a bilayer of SnSSe (Se-Sn-S from the bottom) on GaSe sliding from AbbA BcA to AbbA CaB stacking, sites lettered from the bottom, anions in capitals, strained to a common lattice by optB86b-vdW (remark: not checked against measurements; sensitive to the choice of valence shells) -> interlayer binding energy (in AbbA BcA stacking) 19.44 meV/Å², sliding barrier out of AbbA BcA stacking 16.68 meV per unit cell, sliding barrier per area (out of AbbA BcA stacking) 1.361 meV/Å², sliding activation energy out of AbbA CaB stacking 13.24 meV per unit cell, peak interlayer shear stress (out of AbbA BcA stacking) 294 MPa
Bi_3 cluster on the clean TaC(100) surface, adsorption only, no surface reaction by r2SCAN+rVV10 (remark: this method missed its lab check) -> E(heaped or upright) − E(flat-lying) 1.47 eV
monoclinic ZrO2 [P2_1/c, monoclinic], Ge substitutional on Zr next to a N substitutional on O (Ge_Zr–N_O), ground-state structure at each charge state q by r2SCAN (remark: not checked against measurements) -> P_min (q = -1, E_F at VBM), lowest principal value of the elastic dipole tensor P_ij (P > 0 for expansion) -11.9 eV, intermediate principal component of the defect elastic dipole in charge state -1, Fermi energy at the valence-band maximum, positive for a defect that expands the host 3.0 eV, largest elastic dipole eigenvalue at charge -1, Fermi energy at the valence-band maximum (positive if the lattice expands) 7.8 eV
monoclinic (P21/c) Hf0.5Zr0.5O2 with Mg on 6.25% of the cation sites and compensating vacancies on 3.12% of the O sites, clamped to the polar phase's (111) plane at -2% biaxial strain, in its own lowest orientation, one quasi-random Hf15Zr15Mg2O62 cell by r2SCAN (remark: not checked against measurements; the monoclinic phase is strongly distorted) -> energy above the polar Pca2_1 film -12.8 meV per formula unit
rutile TiO2 [P42/mnm], Mn on Ti's site, net spin 3 μB at charge 0 and 4 μB at charge -1 by HSE06 (remark: depends on the cell's size; such energies were too low in their lab check) -> vertical photoluminescence energy for electron capture at charge 0 0.70 eV, optical ionization energy (vertical) for electron detrapping from charge -1 2.94 eV
interstitial O near the interface of amorphous SiO2 on amorphous InGaZnO4 (model 2), 1.9 Å into the amorphous SiO2 from interface 2, bonded to 1 O at charge +1, bonded to 1 In + 1 Si at charge -2 by HISS (remark: one site in one model; includes a wider rearrangement of the stack; the defect moves or rebonds away from this site; not converged with the cell's size; the same calculation in HSE06 missed its lab check) -> effective correlation energy U_eff at charge state 0 0.23 eV, effective correlation energy U_eff at charge state -1 -0.63 eV
Ag/Rh(111) (single adatom, B step, triangular microfacet) by transition-state theory on PBEsol (remark: the same calculation in r2SCAN+rVV10 missed its lab check on barriers) -> adatom jump rate per path on the terrace at 25 °C 3.2e+10 s⁻¹
an extra W atom in amorphous GeS2, Fermi level at mid-gap by r2SCAN (remark: not checked against measurements; a learned potential made the glass; no lower charge was tried; the guest binds to a flaw of the glass in some cells) -> energetically favoured charge state 0.00 e
wurtzite AlN [P63mc], Os on Al's site, charge -2, spin 3/2, about C3v symmetry, nucleus: Al with 4 N at 1.82 to 1.93 Å, 2.84 Å from the atom with the most spin, mean of 3 alike by PBEsol on HSE06 geometries (remark: the isotropic part lacks core polarization) -> isotropic hyperfine parameter a for ²⁷Al 5.12 MHz, ²⁷Al dipolar hyperfine coupling b (A_∥ = a_iso + 2b) 0.59 MHz
NbN [P-6m2, hexagonal], Fe diffusion via vacancies, substitutional on the N site, paired with V_N by optB86b-vdW on r2SCAN geometries (remark: not checked against measurements) -> vacancy–solute binding energy, positive for attraction 1.98 eV
a 6-atom Ta cluster on bare CoSi2(111), ending in a Si-Co-Si trilayer, lowest flat-lying form by r2SCAN+rVV10 (remark: the program warned about an electronic state) -> shortest Ta-Ta bond length in the cluster 2.90 angstrom, d_min(Si_surf) 2.41 angstrom, Q_Bader of the cluster 4.87 e, net Hirshfeld spin moment of the cluster 0.9 μ_B, E_adh, frozen free-cluster reference (positive = bound) 33.13 eV
a-GeSe, reaction Ge-Ge + H2O → Ge-OH + H-Ge of one molecule with one Ge-Ge bond, reaction at one typical bond 2.5 Å long, with 2 Se and 2 Ge around the attacked germanium and 2 Se and 2 Ge around the outgoing one, whose remaining bonds lie 92°, 99° and 144° from the reacting bond by rev-vdW-DF2 on r2SCAN+rVV10 geometries (remark: the same calculation in r2SCAN+rVV10 missed its lab check on reaction energies; a learned potential made the glass) -> ΔE_rxn (vs. free molecule + empty glass, negative = favourable) 0.80 eV
SiH2(NHtBu)2 adsorbed on bare bixbyite Y2O3(111), adsorbed as the whole molecule, 0.52 per square nanometre by r2SCAN+rVV10 -> shortest N(adsorbate)-Y(surface) bond length 2.49 angstrom, shortest Si(adsorbate)-O(surface) bond length 1.68 angstrom, largest Si-N bond length change, adsorbed minus free molecule 0.223 angstrom, largest Si-H bond length change, adsorbed minus free molecule 0.062 angstrom, largest C-N bond length change, adsorbed minus free molecule 0.016 angstrom
gas-phase reaction Al(CH3)3 + PH3 → Al(CH3)2(PH2) + CH4 by PW6B95-D3(BJ)//ωB97X-D3(BJ) (remark: the same calculation in ωB97M-V missed its lab check on activation energies) -> activation enthalpy at 298 K relative to the separated reactants on the singlet surface 77.2 kJ mol⁻¹
ordered AlSb0.125As0.875 [F-43m, cubic], Ge substitutional on Sb (Ge_Sb), ordered phase of the alloy, optimal growth conditions for incorporation, chemical potentials of 0 eV (Ge) and -0.54 eV (Sb) relative to their elemental references by r2SCAN with HSE06 band edges (remark: not checked against measurements) -> formation energy at the VBM for charge state 0 0.87 eV, formation energy at the VBM for charge state -1 1.08 eV, ΔH_f (E_F = E_VBM + E_g/2) 0.26 eV
amorphous phase of In-Ga-Zn-O with 5:1:3 cation stoichiometry, random O atom, without defects by LAK with a full core hole on r2SCAN geometries (remark: such values missed their lab check; a learned potential made the glass) -> site-averaged O K-edge NEXAFS centroid for the 5 atoms with a first coordination shell of 2 In and 1 Zn (528–548 eV window, 1 eV broadening, calibrated to the experimental peak position of ZnO) 538.27 eV, site-averaged O K-edge NEXAFS centroid for the 10 atoms with a first coordination shell of 2 In and 2 Zn (528–548 eV window, 1 eV broadening, calibrated to the experimental peak position of ZnO) 538.43 eV, site-averaged O K-edge NEXAFS centroid for the 8 atoms with a first coordination shell of 3 In and 1 Zn (528–548 eV window, 1 eV broadening, calibrated to the experimental peak position of ZnO) 538.30 eV, 3-site mean of the normalised first moment M_1/M_0 of the O K-edge XAS for absorbers bonded to 1 In, 1 Ga and 2 Zn (528–548 eV integration window, 1 eV broadening, calibrated against the measured ZnO peak) 538.37 eV, site-averaged O K-edge NEXAFS centroid for the 3 atoms with a first coordination shell of 1 In and 3 Zn (528–548 eV window, 1 eV broadening, calibrated to the experimental peak position of ZnO) 538.43 eV
GaN [P6_3mc, hexagonal], nitrogen recoil atom, wurtzite-type, 192-atom supercell at 0 K, one trajectory, recoil atom 4-fold coordinated by Ga, launched with 17.2 eV along [-1 0.57 0.43 0.55], 33° from head-on with a bonding partner, Ga atom 1.6 Å along the launch line and 1.1 Å off it by r2SCAN molecular dynamics -> number of Ga lattice sites left unoccupied 0.00, number of N lattice sites left unoccupied 1, final N_int + N_off-site + N_antisite 2, number of same-species replacements 0.00, final displacement of the primary knock-on atom 4.1 angstrom
(100) surface of β-ZrF4, reaction Zr(acnac)* + 3 F* → Zr vacancy + ZrF3(acnac)(g) (acnac = 4-iminopent-2-en-2-olate) at a top Zr atom (originally bonded to 6 F), surface area of 1.54 nm² per cell by HSE06-D3(BJ)//r2SCAN+rVV10 (remark: not checked against measurements) -> E_des(etch product) 3.95 eV
amorphous In-Zn-O with In:Zn = 1:5, Zn atom (bonded to 4 O; 3.04 Å from the defect) at interstitial H (charge -1; as a hydroxyl; nearest metals Zn at 2.3 Å, Zn at 2.5 Å, Zn at 2.5 Å, Zn at 2.5 Å and In at 2.8 Å) by LAK on r2SCAN geometries (remark: such values missed their lab check; a learned potential made the glass; it may ionize in a larger cell; metals trap two of the electrons, and in HSE06 such forms are almost never as stable as charge +1; includes a lasting rearrangement of the glass) -> ⁶⁷Zn quadrupole coupling C_Q (eQV_zz/h) 14.9 MHz
the reaction HCl* → Cl* + H* on Al/Rh-terminated RhAl(110) precovered with 8.9 O per nm², 1.01 nm² cell by RPBE//rev-vdW-DF2 (remark: the surface itself rearranges; the saddle has no imaginary mode on a rigid slab; may include a further rebuilding of the surface) -> reverse activation barrier from the separately adsorbed products 1.25 eV
S substituting for Co at the coincidence interface of Si-terminated CoSi2(111) with Ta-terminated WC-type TaN(0001), solute in place of Co, 1.5 Å away from the interface plane, areal density one solute per 0.86 nm², 7:12 cell matching, rotation angle 10.9°, TaN in-plane strains of -2.2% and -2.2% by r2SCAN (remark: not checked against measurements; an idealized interface, with no sites tried inside the TaN) -> E_seg relative to a substitutional site in bulk CoSi2 (negative if bound) 0.93 eV
monoclinic Ga2O3, Zn substitutional on Ga next to an O vacancy defect (Zn_Ga–Vac_O), charge 0, spin 1/2, on the O site with 3 Ga at a mean 1.91 Å and the Ga site with 6 O at a mean 2.00 Å, about C1 symmetry, nucleus: O with 3 Ga at 1.88 to 2.03 Å and 1 Zn at 2.16 Å, 4.27 Å from the atom with the most spin by HSE06 (remark: this charge is never the stable one) -> local p-channel spin population (PAW-sphere projection) 0.008 electrons
the gas-phase dissociative ionization e⁻ + Mn(SiH3)(CO)5 → Mn(CO)5⁺ + SiH3 + 2 e⁻ by B2GP-PLYP-D3(BJ)//ωB97X-D3(BJ) (remark: not checked against measurements; the double hybrid and the other functionals disagree) -> thermodynamic threshold (T = 0 K) 11.13 eV
a single Cu adatom at a close-packed step of V(110) by transition-state theory on r2SCAN+rVV10 with PBEsol's prefactor (remark: this method missed its lab check on barriers) -> hopping rate per path along the step edge, at its foot, at 25 °C 2e+08 s⁻¹, hopping rate per path along the step edge, at its foot, at 100 °C 1.3e+09 s⁻¹, hopping rate per path along the step edge, at its foot, at 250 °C 1.2e+10 s⁻¹, hopping rate per path along the step edge, at its foot, at 400 °C 3.8e+10 s⁻¹
Zn-Si co-doped wurtzite Al0.67Sc0.33N with 8.33% Zn and 8.33% Si on the cation sites, no applied stress, one quasirandom Al24Sc16Si4Zn4N48 supercell, lowest-energy route found for polarity inversion of 48 f.u., path unconstrained by r2SCAN+rVV10 (remark: not checked against measurements) -> ΔE_sw (switching barrier) 63.0 meV per formula unit
cristobalite-like GeSe2 [I-42d, tetragonal], Bi substitutional on Ge (Bi_Ge) by r2SCAN+rVV10 with HSE06 band edges (remark: spin-orbit coupling matters here, and is left out; a charge may not be stable; this method missed its lab check) -> (0/+) defect level above the top of the valence band 0.64 eV, (0/+) defect level below the bottom of the conduction band 1.74 eV, (-/0) defect level above the top of the valence band 0.85 eV, (-/0) defect level below the bottom of the conduction band 1.52 eV
Si(100)-(2×1):Cl with one Cl on each dimer atom, etch step Cl(g) → Cl (on its neighbour Si), with the surface's Si-Si parted (the first reaction of Cl• near the C-Si back bond of (*Si)2CCl2; once the site has reacted with 1 Cl2; C in place of the reacting Si atom), surface area of 1.18 nm² per cell by RPBE//r2SCAN+rVV10 (remark: not checked against measurements; includes the strain of a crowded layer; without the halogen atom's spin-orbit coupling) -> energy of adsorption before the reaction step (negative if bound) -0.12 eV
amorphous In-Zn oxide (In:Zn = 5:1), O atom (bonded to 2 In and 2 Zn; 3.44 Å from the defect) at an O vacancy holding one H (charge +1; as H on metal; the missing O was bonded to 2 In and 1 Zn; nearest metals Zn at 1.9 Å, In at 2.2 Å, In at 2.5 Å, Zn at 3.2 Å and In at 3.2 Å) by r2SCAN (remark: not checked against measurements; a learned potential made the glass; without the cell's charged background, about 0.2 eV higher per unit of positive charge; with the core hole its sign may differ) -> initial-state chemical shift of the O 1s binding energy from its mean in the defect-free film 0.16 eV, initial-state O 1s core-level binding energy shift relative to the same atom in the defect-free structure 0.06 eV
adsorbed Al(C2H5)3 on Al-terminated Al3Ta(110) carrying 15.1 pre-adsorbed F per nm², in-plane cell area 1.4 nm² by optB88-vdW//rev-vdW-DF2 (remark: the same calculation in rev-vdW-DF2 missed its lab check on clean surfaces; the surface itself rearranges; an adsorbed state may be short-lived; it may split as it lands; the layer has a lower arrangement that the search missed; the search may have missed a lower arrangement of the layer; may include a further rebuilding of the surface; it binds differently on the clean surface) -> ΔΔE_ads vs. clean surface (positive = weaker binding) 0.13 eV
o-HfO2 [Pca2_1, orthorhombic], C substitutional on O (C_O), O site with Hf coordination number 3 and average bond distance 2.10 Å, supercell moment 1 μB for charge +1, 0 μB for charge 0, metastable atomic arrangement for charge +1 by DD-r2SCAN (remark: such barriers missed their lab check, and real ones can be far lower) -> height of the crossing point above the initial-state minimum in the configuration coordinate diagram, electron capture at q = +1 1.44 eV, Marcus barrier height for electron trapping at the defect with charge +1 1.03 eV, hole capture barrier from Marcus theory (initial charge state 0) 1.16 eV
sinoite (Si2N2O), C substitutional on N next to H in an interstitial position (C_N–H_i), ground-state structure at each charge state q by r2SCAN (remark: not checked against measurements) -> relaxation volume in charge state 0 2.5 Å^3, rate of change of formation energy with (001) in-plane biaxial tensile strain at charge 0 -13 meV/%, strain derivative of the defect formation energy under uniaxial tension along [100], charge state 0 -1 meV/%
B/Mo(111), boron coverage of 1.9 nm⁻², most stable position by r2SCAN+rVV10 on rescaled rev-vdW-DF2 geometries (remark: the same calculation in rev-vdW-DF2 missed its lab check on pure metals) -> E_ads(B) vs. BH3(g) − 3/2 H2(g) (exothermic if < 0) -1.22 eV